Simulation summary

PBE+D3(BJ) predicts that a neutral Se vacancy (site 2 of 3) in InGa3TeSe3 (space group P3m1) (under -2.4% of biaxial strain in the (0001) plane (on the ordered crystal's own axes), 32-atom cell, from the pure elements) has a defect formation energy of 1.8 eV.
PET-OMat-S (machine-learned potential) predicts that CdI2-type platinum(IV) selenide (remark: doubtful: it includes the strain energy of another functional's geometry) has an energy of formation of -0.4 eV per atom.
r²SCAN0 gives a neutral aluminum-on-gallium antisite defect (Al_Ga) in rhombohedral ordered AlIn0.5Ga0.5O3 (space group R3) (40-atom simulation cell) a computed widest gap near the Fermi level of 6.236 eV and a computed gap between filled and empty levels of 6.236 eV.
DFT-r2SCAN gives orthorhombic ordered LaPd2As0.5P1.5 (space group Amm2) a density of states within about 0.4 eV of the Fermi level of 0.295 states/eV per atom and an energy of mixing from LaPd2As2 and LaPd2P2 in the I4/mmm structure of 1.441 meV/atom.
DFT-PBE gives rhombohedral Al2AsBi(11-20) (space group R3m) (8.6 Å thick film) a mean distance to the nearest neighbour of 2.550 Å, a distance between the film's outermost nuclei of 7.603 Å and a shortest distance between two atoms of 2.469 Å.
DFT-PBE predicts that a neutral arsenic-on-platinum antisite defect (As_Pt) in trigonal platinum diarsenide (PtAs2) (space group P-3m1) (27-atom supercell, As-rich conditions) (remark: doubtful: it includes the strain energy of another functional's geometry) has a defect formation energy of 0.6 eV.
SevenNet-l3i5 (machine-learned potential) predicts that a neutral O interstitial in BaSrTi2O6 (space group Cm) (30-atom cell, from the pure elements) has a defect formation energy of 1.4 eV.
DFT-PBEsol gives the (11-20) surface of GaAlPSb (space group P3m1) (16.4 Å film) an electron affinity of 4.2 eV.
DFT-PBE predicts that monoclinic ordered W0.6Mo0.4Si2(001) (space group C2/m) (14.8 Å thick film) has a density of states within about 0.2 eV of the Fermi level of 0.375 states/eV per atom.
DFT-PBEsol gives magnesium at the indium position (Mg_In) in hexagonal indium(III) nitride (sublattice concentration 1/18) a lattice constant a of 3.530 Å, a lattice constant c of 5.702 Å, a mean distance from the doped site to its 4 nearest neighbours of 2.104 Å and a change in volume per atom of -0.912 %.
DFT-r2SCAN predicts that tetragonal niobium digermanide (NbGe2) (space group I4/mmm) has a density of states within about 0.2 eV of the Fermi level of 0.283 states/eV per atom and a mean Fermi velocity of 7.581 10⁵ m/s.
DFT (LDA) predicts that the (001) surface of cubic sodium tetrathioantimonate (Na3SbS4) (space group I-43m) (7.1 Å thick film) has an ionization potential of 6.4 eV.
DFT-PBE predicts that tetragonal ordered W0.5Mo0.5(110) (space group P4/mmm) (9.0 Å thick film) has a surface energy of 3.0 J/m².
DFT-PBEsol predicts that pyrite-type palladium diarsenide has a density of states within about 0.4 eV of the Fermi level of 0.270 states/eV per atom.
DFT-PBE gives hexagonal CuNb(10-10) (space group P6_3/mmc) (6.9 Å thick film) a computed band gap of 0.0 eV.
DFT-PBE predicts that face-centered cubic cobalt metal(001) (14.1 Å thick film) has a surface energy of 2.5 J/m². Experiment gives Co (Fm-3m) a mean surface energy of 1.95 J/m² (solid-vapour, near melting point).